DFT results

monoclinic gallium oxide, Ti_{Ga}–V_{Ga} complex, charge 0, spin 1, on the Ga site with 4 O at a mean 1.84 Å and the Ga site with 4 O at a mean 1.84 Å, about C2h symmetry; HSE06; summed spin population Σρ(Ga) -0.03 electrons; summed spin population Σρ(O) 2.03 electrons; summed spin population Σρ(Ti) 0.00 electrons